crystal	symmetry	case	experiment	theory	result
orthorhombic Ag₂S	Cmcm	initial space group P21/c	-	r²SCAN	energy relative to the Cmcm phase 0.23 meV/atom
rock-salt SnTe	Fm3̄m	-	longitudinal speed of sound 3250 m/s, or 3.25 km/s (ultrasonic pulse echo), transverse speed of sound 1750 m/s, or 1.75 km/s (ultrasonic pulse echo), Debye temperature 140 K (cubic)	r²SCAN	vL (polycrystal) 3.674 km s⁻¹; vt (polycrystal) 2.213 km s⁻¹; Debye temperature ΘD from the average sound velocity 229.0 K